Computed values

H5Mn4 (#111) by TPSS (remark: doubtful: it includes the strain energy of another functional's geometry) → formation enthalpy 0.1 eV/atom
Al2LaO6Y (#121) by DFT (PBE) (remark: doubtful: it includes the strain energy of another functional's geometry) → formation enthalpy -3.2 eV/atom
Pb4SSeTe2 (#12) by LAK (remark: doubtful: it includes the strain energy of another functional's geometry) → formation enthalpy -0.5 eV/atom
CrHfMo2 (#10) by DFT (PBE) → formation enthalpy 0.1 eV/atom
N4NbTa2Zr (#65) by SevenNet-l3i5 (machine-learned potential) → formation enthalpy -1.1 eV/atom
Mn2Co2OF6 (Fd-3m) by PBE+U → formation enthalpy -2.4 eV/atom
ScTaAg2Ga2 (Pmc21) by MACE-MPA-0 (machine-learned potential) → formation enthalpy -0.2 eV/atom
AsCdPZn2 (#99) by DFT-LDA (remark: doubtful: it includes the strain energy of another functional's geometry) → formation enthalpy 0.1 eV/atom
Al2Mo3Nb3 (#155) by PET-OMAD-S (machine-learned potential) → formation enthalpy -0.2 eV/atom
AuP2SbSe6 (#5) by PBE+D3(BJ) → formation enthalpy -0.1 eV/atom
Sn2Te8TiZr (#10) by PBE+D3(BJ) → formation enthalpy -0.4 eV/atom
Au2BrF (#109) by SevenNet-0+D3(BJ) (machine-learned potential) (remark: doubtful: it relaxed to a cell whose proportions differ from the given one's by over 8%) → formation enthalpy -0.4 eV/atom